Calculated properties

revPBE predicts that hexagonal TiZn2 in No. 194 has an electronic DOS in a window of about ±0.4 eV centered on the Fermi energy of 0.635 states/eV per atom, a spin polarization around the Fermi energy of -11.68 % and a largest single-site spin moment (m_max) of 1.012 μB.